Crystal, Space group, Case, observed, Functional, Remark, Result
Ge1 Mg2 O6 Si1, Cm, -, -, RPBE, -, "directional harmonic mean hole mass ⟨1/mh*⟩⁻¹ 3.342 m_0; energy of mixing ΔE_mix (reference states: MgGeO3 and MgSiO3, both in space group C2/m) 15.00 meV/atom"
ZnAl2O4 spinel, Fd-3m, "neutral O vacancy, 28-atom cell, from the pure elements", -, DFT-LDA, doubtful: it includes the strain energy of another functional's geometry, energy of formation 6.50 eV
Ge3Si3N8, Pm, "neutral Si vacancy (site 2 of 3), 28-atom cell", -, GGA-PBE, -, total spin magnetic moment of the cell 4.001 μB; maximum spin magnetic moment on a single atom 0.659 μB
Fe1 Ni1 V6, Pm-3, "Ga incorporated on the Fe sublattice, substituted fraction x = 1/4", -, GGA-PBE, -, unit-cell edge length a 4.676 angstrom; avg. dopant–NN distance (12 neighbors) 2.661 angstrom; volume change per atom 1.190 %
Ta3 Ti1(010) surface, Cmmm, t_film = 4.7 Å, -, GGA-PBE, -, ⟨dNN⟩ 2.680 angstrom; separation of the film's two opposite outermost atomic planes 2.155 angstrom; separation of the closest pair of atoms 2.646 angstrom
Al2 Ga2 Ge1 O10 Si1, P1, -, -, GGA-PBEsol, doubtful: it includes the strain energy of another functional's geometry, "energy of mixing ΔE_mix (reference states: GaAlGeO5 and GaAlSiO5, both in space group Pc) 4.324 meV/atom"
corundum-type In2O3, R-3c, "(0001) surface, 14.6 Å film", -, GGA-PBEsol, -, γ_surf 1.21 J/m2
Hf4 N5 Zr1(010) surface, Immm, t_film = 9.1 Å, -, GGA-PBE, -, ⟨dNN⟩ 2.201 angstrom; separation of the film's two opposite outermost atomic planes 6.997 angstrom; separation of the closest pair of atoms 2.123 angstrom
H2 Li1 N1, C2, "neutral Li vacancy (14-fold site), periodic cell with 32 atoms", -, r2SCAN meta-GGA, -, total spin magnetic moment of the cell 1 μB; maximum spin magnetic moment on a single atom 0.210 μB
C1 Hf2 N3 Zr2(11-20) surface, P-3m1, t_film = 4.7 Å, -, GGA-PBEsol, -, ⟨dNN⟩ 2.112 angstrom; separation of the film's two opposite outermost atomic planes 3.096 angstrom; separation of the closest pair of atoms 2.050 angstrom
AuIn4, Ccce, "(110) surface, 8.3 Å film", -, WC, doubtful, density of states within about 0.2 eV of the Fermi energy 0.406 states/eV per atom
O3 Rh2, R-3c, -, "a = 5.127 Å (I, corundum, 298 K), density = 8.2 g/cm³ (rhombohedral)", GGA-PBE, -, unit-cell edge length a 5.184 angstrom; lattice parameter c 14.04 angstrom; ρ 7.737 g/cm^3; ⟨dNN⟩ 2.053 angstrom; separation of the closest pair of atoms 2.053 angstrom
1T-TiS2, P-3m1, +3% biaxial strain in the (0001) plane, -, r2SCAN+rVV10, -, density of states within about 0.4 eV of the Fermi energy 0.140 states/eV per atom
In1 Ir1 Li2, F-43m, "neutral In-on-Li antisite (next to 4 Ir and 4 Li), periodic cell with 32 atoms", -, GGA-PBE, -, density of states within about 0.4 eV of the Fermi energy 0.334 states/eV per atom
Ag1 Li1 Ti2, P4mm, "Hf incorporated on the Ti sublattice (next to 4 Li and 8 Ti), x_Hf = 25%", -, DFT-LDA, -, density of states within about 0.4 eV of the Fermi energy 0.617 states/eV per atom
Sc4Y3N7, C2/m, "Mn substituting for Sc (site 1 of 2), 1 in 12", -, GGA-PBEsol, -, unit-cell edge length a 10.83 angstrom; cell parameter along the b axis 3.280 angstrom; lattice parameter c 9.786 angstrom; avg. dopant–NN distance (6 neighbors) 2.174 angstrom; volume change per atom -1.419 %